First-principles data

* a-HfO$_{2}$ with OH coverage of 6.7 nm⁻², O atom (in a molecule with no bond to the surface; bonded to S; one of 2 alike) of intact adsorbed MeSO3H, adsorbed at a surface density of 0.84 × 10¹⁴ per cm²: r2SCAN ΔSCF on r2SCAN+rVV10 geometries (remark: its lab check passed, but had no case like this; one small patch, and a learned potential made the glass; at best metastable, as a reacted form is lower) E$_{B}$(O 1s) (adsorbate-free surface E$_{vac}$ = 0, calibrated to one experimental line) 536.79 eV, O 1s relative binding energy (substrate line set to zero) 2.44 eV, O 1s CLS in the initial-state approximation, relative to the substrate peak 0.83 eV, final-state contribution to the O 1s core-level shift relative to the substrate peak 1.61 eV